DFT results

monoclinic AlGaNP (Pc), superlattice with a 2 + 2 repeat by DFT (LDA) => electronic DOS in a window of about ±0.4 eV centered on the Fermi energy 0.075 states/eV per atom